An In atom (bonded to 4 O; 3.26 Å from the defect) at an O vacancy holding two H (charge +2; as one H on metal and a hydroxyl; the missing O was bonded to 2 In and 2 Ga; nearest metals Ga at 1.8 Å, In at 2.4 Å, Ga at 2.4 Å, In at 2.4 Å and Ga at 3.4 Å) in amorphous In-Ga-O with In:Ga = 3:1 was studied in LAK on r2SCAN geometries (remark: such values missed their lab check, which had only other elements; a learned potential made the glass), where its ¹¹⁵In C_Q equals 157 MHz. Within LAK on r2SCAN geometries, an In atom (bonded to 6 O; 3.24 Å from the defect) at interstitial H (charge -1; as a hydroxyl; nearest metals Zn at 2.3 Å, In at 2.5 Å, Ga at 2.8 Å, In at 3.0 Å and Zn at 3.2 Å) in amorphous In-Ga-Zn oxide (In:Ga:Zn = 5:1:6) (remark: such values missed their lab check, which had only other elements; a learned potential made the glass; it may ionize in a larger cell; metals trap two of the electrons, and in HSE06 such forms are almost never as stable as charge +1; includes a lasting rearrangement of the glass; the sign means little, as η is near 1) is found to have a ¹¹⁵In C_Q of -113 MHz. Within DFT (r2SCAN), an In atom (bonded to 6 O; 3.89 Å from the defect) at an O vacancy holding one H (charge +1; as H on metal; the missing O was bonded to 2 In and 2 Zn; nearest metals Zn at 1.9 Å, Zn at 2.0 Å, In at 2.2 Å, In at 2.4 Å and Ga at 3.3 Å) in amorphous phase of In-Ga-Zn-O with 5:1:3 cation stoichiometry (remark: such values missed their lab check, which had only other elements; a learned potential made the glass) is found to have a ¹¹⁵In C_Q of 102 MHz and an asymmetry parameter η of the electric field gradient tensor of 0.49. Within HSE06 on r2SCAN geometries, an In atom (bonded to 6 O; 3.77 Å from the defect) at an O vacancy (charge +2; the missing O was bonded to 2 In and 1 Ga; nearest metals Ga at 2.0 Å, In at 2.3 Å, In at 2.5 Å, Ga at 2.7 Å and In at 3.0 Å) in amorphous In-Ga-O with In:Ga = 2:1 (remark: such values missed their lab check, which had only other elements; a learned potential made the glass) is found to have a ¹¹⁵In C_Q of 294 MHz. Within r2SCAN with semicore states, an In atom (bonded to 5 O at 2.06 to 2.41 Å) in amorphous phase of In-Ga-Zn-O with 3:1:1 cation stoichiometry (quenched, defect-free, sample ID 7) (remark: such values missed their lab check, which had only other elements; a learned potential made the glass; the sign means little, as η is near 1) is found to have a ¹¹⁵In C_Q of -250 MHz. An In atom (bonded to 6 O at 2.14 to 2.56 Å) in amorphous In-Ga-Zn oxide (In:Ga:Zn = 2:3:1) (defect-free, quenched sample 5) was studied in r2SCAN with semicore states (remark: such values missed their lab check, which had only other elements; a learned potential made the glass), where its ¹¹⁵In C_Q equals 295 MHz. An In atom (bonded to 6 O at 2.11 to 2.58 Å) in amorphous In2O3 (defect-free, quenched sample 5) was studied in LAK on r2SCAN geometries (remark: such values missed their lab check, which had only other elements; a learned potential made the glass), where its ¹¹⁵In C_Q equals 214 MHz. An In atom (bonded to 5 O; 2.05 Å from the defect) at an O vacancy (charge +2; the missing O was bonded to 1 In and 2 Zn; nearest metals In at 2.1 Å, Zn at 2.3 Å, Zn at 2.4 Å, Zn at 3.1 Å and Zn at 3.1 Å) in amorphous In-Zn oxide (In:Zn = 1:5) was studied in HSE06 on r2SCAN geometries (remark: such values missed their lab check, which had only other elements; a learned potential made the glass), where its ¹¹⁵In C_Q equals 254 MHz. An In atom (bonded to 5 O; to 6 O without the defect; 2.38 Å from the defect) at an O vacancy (charge +2; the missing O was bonded to 4 In; nearest metals In at 2.4 Å, In at 2.4 Å, In at 2.7 Å, In at 2.9 Å and Zn at 3.6 Å) in amorphous In-Zn-O with In:Zn = 2:1 was studied in HSE06 on r2SCAN geometries (remark: such values missed their lab check, which had only other elements; a learned potential made the glass), where its ¹¹⁵In C_Q equals 333 MHz. An In atom (bonded to 6 O; 2.69 Å from the defect) at interstitial H (charge +1; as a hydroxyl; nearest metals In at 2.7 Å, Zn at 2.7 Å, In at 2.8 Å, In at 2.9 Å and In at 3.2 Å) in amorphous In-Zn-O with In:Zn = 5:1 was studied in LAK on r2SCAN geometries (remark: such values missed their lab check, which had only other elements; a learned potential made the glass; includes a lasting rearrangement of the glass), where its ¹¹⁵In C_Q equals -176 MHz. Within HSE06 on r2SCAN geometries, an In atom (with a share of the trapped electrons; neighbours O at 2.09, 2.14, 2.15 and 2.20 Å; nearest metal In at 2.77 Å; 5.42 Å from the defect) at interstitial H (charge -1; as a hydroxyl; nearest metals Ga at 2.5 Å, Ga at 2.5 Å, In at 2.6 Å, In at 2.7 Å and In at 2.8 Å) in amorphous In-Ga-Zn oxide (In:Ga:Zn = 4:1:1) (remark: such values missed their lab check, which had only other elements; a learned potential made the glass; the structure isn't a minimum in HSE06; metals trap two of the electrons, and in HSE06 such forms are almost never as stable as charge +1) is found to have a ¹¹⁵In C_Q of 328 MHz and an asymmetry parameter η of the electric field gradient tensor of 0.38. Within HSE06 on r2SCAN geometries, an In atom (bonded to 5 O; 3.99 Å from the defect) at an O vacancy holding two H (charge +2; as one H on metal and a hydroxyl; the missing O was bonded to 3 Ga; nearest metals Ga at 1.9 Å, Ga at 2.0 Å, Ga at 2.4 Å, In at 3.3 Å and Ga at 3.3 Å) in amorphous In-Ga-O with In:Ga = 1:1 (remark: such values missed their lab check, which had only other elements; a learned potential made the glass) is found to have a ¹¹⁵In C_Q of -183 MHz. An In atom (bonded to 5 O; to 6 O without the defect; 2.25 Å from the defect) at an O vacancy with one H 2.5 Å away (charge -1; as H on metal; the missing O was bonded to 2 In and 1 Ga; the metals nearest to the vacant site are In at 1.4 Å, Ga at 1.6 Å, In at 2.2 Å, In at 3.2 Å and In at 3.5 Å) in amorphous phase of In-Ga-Zn-O with 10:1:1 cation stoichiometry was studied in LAK on r2SCAN geometries (remark: such values missed their lab check, which had only other elements; a learned potential made the glass; metals trap two of the electrons, and in HSE06 such forms are almost never as stable as charge +1), where its ¹¹⁵In C_Q equals 189 MHz. An In atom (bonded to 4 O at 2.05 to 2.10 Å) in amorphous In-Zn-O with In:Zn = 1:2 (quenched, defect-free, sample ID 5) was studied in LAK on r2SCAN geometries (remark: such values missed their lab check, which had only other elements; a learned potential made the glass), where its ¹¹⁵In C_Q equals -208 MHz. Within DFT (r2SCAN), an In atom (bonded to 6 O; 3.01 Å from the defect) at interstitial H (charge +1; as a hydroxyl; nearest metals Zn at 2.3 Å, Zn at 2.5 Å, Ga at 2.7 Å, Ga at 3.0 Å and In at 3.0 Å) in amorphous InGaZnO4 cooled from the melt at 270 K/ps (remark: such values missed their lab check, which had only other elements; a learned potential made the glass) is found to have a ¹¹⁵In C_Q of -195 MHz and an asymmetry parameter η of the electric field gradient tensor of 0.25. An In atom (bonded to 5 O; 2.61 Å from the defect) at an O vacancy with one H 2.6 Å away (charge -1; as H on metal; the missing O was bonded to 3 In; the metals nearest to the vacant site are In at 1.7 Å, In at 1.8 Å, In at 2.3 Å, In at 3.1 Å and Ga at 3.4 Å) in amorphous phase of In-Ga-Zn-O with 2:1:1 cation stoichiometry was studied in DFT (r2SCAN) (remark: such values missed their lab check, which had only other elements; a learned potential made the glass; it may ionize in a larger cell; metals trap two of the electrons, and in HSE06 such forms are almost never as stable as charge +1), where its ¹¹⁵In C_Q equals -243 MHz and its asymmetry parameter η of the electric field gradient tensor equals 0.57. Within DFT (r2SCAN), an In atom (bonded to 4 O; 3.80 Å from the defect) at interstitial H (charge -1; as a hydroxyl; nearest metals Ga at 2.3 Å, Zn at 2.5 Å, Zn at 3.0 Å, In at 3.2 Å and Zn at 3.4 Å) in amorphous phase of In-Ga-Zn-O with 1:3:2 cation stoichiometry (remark: such values missed their lab check, which had only other elements; a learned potential made the glass; metals trap two of the electrons, and in HSE06 such forms are almost never as stable as charge +1) is found to have a ¹¹⁵In C_Q of -106 MHz and an asymmetry parameter η of the electric field gradient tensor of 0.85. Within r2SCAN with semicore states, an In atom (bonded to 5 O at 2.05 to 2.21 Å) in amorphous phase of In-Ga-Zn-O with 2:1:3 cation stoichiometry (quenched, defect-free, sample ID 7) (remark: such values missed their lab check, which had only other elements; a learned potential made the glass) is found to have a ¹¹⁵In C_Q of 114 MHz. Within DFT (r2SCAN), an In atom (bonded to 6 O; to 5 O without the defect; 3.02 Å from the defect) at an O vacancy with two H 3.5 and 4.1 Å away (charge 0; as two H on metals; the missing O was bonded to 1 In and 2 Ga; the metals nearest to the vacant site are Ga at 2.0 Å, In at 2.0 Å, Ga at 2.3 Å, In at 3.0 Å and In at 3.5 Å) in amorphous In-Ga-O with In:Ga = 1:2 (remark: such values missed their lab check, which had only other elements; a learned potential made the glass) is found to have a ¹¹⁵In C_Q of -171 MHz and an asymmetry parameter η of the electric field gradient tensor of 0.55. Within LAK on r2SCAN geometries, an In atom (bonded to 5 O at 2.04 to 2.27 Å) in amorphous phase of In-Ga-Zn-O with 3:2:1 cation stoichiometry (quenched, defect-free, sample ID 7) (remark: such values missed their lab check, which had only other elements; a learned potential made the glass) is found to have a ¹¹⁵In C_Q of -247 MHz. Within LAK on r2SCAN geometries, an In atom (bonded to 5 O; 3.45 Å from the defect) at an O vacancy (charge 0; the missing O was bonded to 3 Ga; nearest metals Ga at 1.5 Å, Ga at 1.6 Å, Ga at 2.3 Å, In at 3.5 Å and Ga at 3.7 Å) in amorphous In-Ga-O with In:Ga = 1:5 (remark: such values missed their lab check, which had only other elements; a learned potential made the glass) is found to have a ¹¹⁵In C_Q of 231 MHz. An In atom (bonded to 6 O; 3.34 Å from the defect) at an O vacancy with one H 2.3 Å away (charge -1; as H on metal; the missing O was bonded to 3 In and 1 Ga; the metals nearest to the vacant site are Ga at 1.8 Å, In at 2.1 Å, In at 2.3 Å, In at 2.7 Å and Zn at 3.0 Å) in amorphous phase of In-Ga-Zn-O with 3:1:2 cation stoichiometry was studied in LAK on r2SCAN geometries (remark: such values missed their lab check, which had only other elements; a learned potential made the glass; the structure isn't a minimum in HSE06; it may ionize in a larger cell; metals trap two of the electrons, and in HSE06 such forms are almost never as stable as charge +1), where its ¹¹⁵In C_Q equals -308 MHz. An In atom (bonded to 5 O and 1 H; to 5 O without the defect; 2.18 Å from the defect) at interstitial H (charge -1; as H on metal; nearest metals Ga at 1.7 Å, Zn at 2.2 Å, In at 2.2 Å, Zn at 2.8 Å and In at 3.1 Å) in amorphous phase of In-Ga-Zn-O with 1:1:2 cation stoichiometry was studied in DFT (r2SCAN) (remark: such values missed their lab check, which had only other elements; a learned potential made the glass; usually not the lowest form at this charge), where its ¹¹⁵In C_Q equals -177 MHz and its asymmetry parameter η of the electric field gradient tensor equals 0.57. An In atom (bonded to 6 O; 3.81 Å from the defect) at interstitial H (charge -1; as a hydroxyl; nearest metals Zn at 2.6 Å, Zn at 2.7 Å, In at 2.7 Å, Ga at 3.0 Å and Zn at 3.2 Å) in amorphous phase of In-Ga-Zn-O with 2:1:2 cation stoichiometry was studied in HSE06 on r2SCAN geometries (remark: such values missed their lab check, which had only other elements; a learned potential made the glass; it may ionize in a larger cell; metals trap two of the electrons, and in HSE06 such forms are almost never as stable as charge +1; includes a lasting rearrangement of the glass; the sign means little, as η is near 1), where its ¹¹⁵In C_Q equals 236 MHz.